Calculated properties

When a Zn$_{Co}$ center (next to 6 Co, 1 Ge and 6 Si) in Co$_{4}$GeSi$_{3}$ (#146) (1 in 16) is calculated with PBEsol, the calculated HOMO-LUMO gap is 0.000 eV.
When SnSiGe2 (P-4m2) is calculated with WC, the calculated HOMO-LUMO gap is 0.035 eV.
When a neutral O interstitial in TiVP4O14 (P1) (40-atom cell) is calculated with PBE0, the calculated HOMO-LUMO gap is 3.659 eV, the total magnetic moment per cell is 2 μB and the maximum local spin moment is 0.806 μB.
We ran HSE06@PBE on an Au$_{Ca}$ center in CaMgF$_{4}$ (#109) (1 in 4) and found that its calculated HOMO-LUMO gap is 2.608 eV, its total magnetic moment per cell is 1 μB and its maximum local spin moment is 0.647 μB.